Calculated properties

| formula | space group | functional | result |
|---|---|---|---|
| TbMoSi | P4/nmm | r2SCAN | volume 19.5 Å³/atom |
| Ba₃Ir₂O₉ | R-3m | r2SCAN | formation energy -1.90 eV/atom |